Computed values

| formula | symmetry | system | theory | remark | result | lab value |
|---|---|---|---|---|---|---|
| TiO2(B) | C2/m | +1.5% biaxial strain in the (100) plane, other dimensions held | DFT (PBEsol) | - | electron band mass 2.02 m₀ | unstrained TiO2 (anatase, I41/amd): electron mass 1 m_e (approximate) |
| L10 NiFe | - | - | EAM (force field) | - | relative total energy (C2/m phase taken as zero) -1.23 meV atom⁻¹ | - |
| Co3Pd | C2/m, monoclinic | +1.5% biaxial strain in the (001) plane | DFT (PBEsol) | - | longest Co bond length in the first coordination shell 2.770 angstrom | - |
| wurtzite aluminum phosphide | P63mc, hexagonal | +1% uniaxial strain along [11-20] | GFN1-xTB (tight binding) | - | volume per atom 21.6 Å³/atom | - |
| SrAl2ZrO6 | I-42m | - | DFT (r2SCAN) | - | ρ_calc 5.386 g cm⁻³; mean nearest-neighbor separation 1.978 angstrom; lattice parameter along the a axis 5.204 angstrom; unit-cell parameter c 7.487 angstrom; avg. NN distance at the Zr site (4 neighbors) 2.128 angstrom | - |
| LaAgOS | P3m1 | +0.8% biaxial strain in the (0001) plane | DFT (PBE) | - | lattice parameter along the a axis 4.230 angstrom; unit-cell parameter c 5.848 angstrom; ρ_calc 5.402 g cm⁻³; mean nearest-neighbor separation 2.442 angstrom; shortest O nearest-neighbour distance 2.442 angstrom; longest O bond length in the first coordination shell 2.442 angstrom | unstrained LaAgOS (P4/nmm): density 6.3 g/cm³ (directly measured, not from X-ray cell, measured density) |
| ordered GdGa0.5Al0.5O3 | C2/m, monoclinic | - | DFT (PBEsol) | - | largest local spin magnetic moment μ_spin 6.778 μ_B | - |
| AgZnF3 | Cmcm, orthorhombic | at 16 GPa | DFT (PBE) | - | lattice parameter along the a axis 2.972 angstrom; lattice parameter b 9.838 angstrom; unit-cell parameter c 7.660 angstrom; ρ_calc 6.827 g cm⁻³; mean nearest-neighbor separation 2.092 angstrom; avg. NN distance at the Ag site (6 neighbors) 2.470 angstrom | - |
| Co3Fe | Pm-3m, cubic | - | optB88-vdW | doubtful | ⟨v_F⟩ 2.994 10⁵ m/s | - |
| SnMgSSe | P-6m2, hexagonal | at 4 GPa | DFT (LDA) | - | theoretical band gap 0.00 eV | - |
| ScNbO4 | P-4m2 | - | SevenNet-0+D3(BJ) (machine-learned potential) | - | volume per atom 10.5 Å³/atom | - |
| KVF4 | Pmmn | - | DFT (r2SCAN) | - | largest local spin magnetic moment μ_spin 1.850 μ_B | - |
| Cu2GaAlO4 | P-3m1 | on the lattice of Cu2InAlO4 | SevenNet-0 (machine-learned potential) | - | bulk elastic modulus 104 GPa | - |
| ordered Ca2Sb0.5As0.5 | I4mm, tetragonal | - | MACE-MPA-0 (machine-learned potential) | - | bulk elastic modulus 33 GPa | - |
| lead hafnate (PbHfO3) | Pm-3m, cubic | on the lattice of PbTiO3 | GLLB-SC | - | electron band mass 0.31 m₀ | - |
| ordered In0.75Ga0.25N | P-43m, cubic | - | GFN1-xTB (tight binding) | - | volume per atom 16.1 Å³/atom | - |
| AlSn2N | P63/mmc | - | DFT (PBE) | - | heat of formation 0.41 eV per atom | - |
| Co3NiSi8 | Cmmm, orthorhombic | +0.8% biaxial strain in the (001) plane | DFT (PBEsol) | - | mean density of states in a window of roughly ±0.4 eV centred on E_F 0.263 states/eV per atom; strain-induced change in total energy 1.695 meV atom⁻¹; direction-averaged in-plane stress σ_ip (positive for tension) 2.642 GPa | - |
| YRu2Si2 | I4/mmm, tetragonal | at 8 GPa | DFT (LDA) | - | mean density of states in a window of roughly ±0.2 eV centred on E_F 0.502 states/eV per atom | - |
| Nb3WMo3 | R3m, rhombohedral | - | DFT (r2SCAN) | - | volume per atom 17.1 Å³/atom | - |
| Mg2AsBr | R3m | - | PET-MAD-S 1.6 (machine-learned potential) | - | volume per atom 28.7 Å³/atom | - |
| lead selenide (PbSe) | - | nanosheet | PET-OMat-S (machine-learned potential) | - | lowest optical phonon frequency at Γ (imaginary shown as negative) 30.00 cm-1 | - |
| ordered Mg0.5Cd0.5S | P3m1, trigonal | +1% uniaxial strain along [1-100] | HSE06@PBE | - | theoretical smallest valence-to-conduction band gap at the same k-point 2.803 eV | - |
| BaPbSn2O6 | Pmm2, orthorhombic | -1% biaxial strain in the (100) plane | DFT (PBE) | - | strain-induced change in total energy 2.616 meV atom⁻¹; direction-averaged in-plane stress σ_ip (positive for tension) -2.695 GPa | - |
| ordered In0.5Ga0.5AlSe3 | R3, rhombohedral | - | MACE-MPA-0+D3(BJ) (machine-learned potential) | - | Voigt–Reuss–Hill shear modulus 22.33 GPa; E_VRH 60.70 GPa; elastic constant C11 110.4 GPa; elastic constant C12 64.07 GPa; elastic constant C13 46.04 GPa; elastic constant C33 114.6 GPa | - |
| MgNiPBr | Pmm2, orthorhombic | - | MACE-MPA-0 (machine-learned potential) | doubtful: it relaxed to a cell whose proportions differ from the given one's by over 8% | volume per atom 22.7 Å³/atom | - |
| Pb2RuTaO6 | Pmm2, orthorhombic | - | AM05 | - | magnetization M 0.09 μB per atom | - |
| GeSn2S3Se3 | - | nanosheet | DFT (PBE) | doubtful | electron affinity χ 5.59 eV | - |
| Ga2InAsSb2 | Imm2, orthorhombic | - | PET-OMat-S (machine-learned potential) | - | Debye characteristic temperature from elastic data 237.5 K | - |
| GdPtSn2 | P4/mmm, tetragonal | - | MACE-MPA-0 (machine-learned potential) | - | bulk elastic modulus 82 GPa | - |
| TiCoPtAl | P4mm, tetragonal | - | MACE-MPA-0 (machine-learned potential) | - | Voigt–Reuss–Hill shear modulus 44.73 GPa; E_VRH 124.2 GPa; elastic constant C11 199.8 GPa; elastic constant C12 186.2 GPa; elastic constant C13 155.6 GPa; elastic constant C33 278.3 GPa | - |
| MgCu2-type ThRu2 | - | +1% biaxial strain in the (001) plane | DFT (PBEsol) | - | strain-induced change in total energy 0.237 meV atom⁻¹; direction-averaged in-plane stress σ_ip (positive for tension) 0.357 GPa | - |